First-principles data

PBEsol gives the (10-10) surface of w-indium mononitride (9.2 Å thick) a surface formation energy of 1.3 J/m².